First-principles data

Li5LaSi4 in P4/m; GGA-PBEsol (remark: doubtful: the cell and its end members may not have kept one structure); mixing energy relative to La3Si2 and Li3Si2 in the P4/mbm structure: 101.7 meV per atom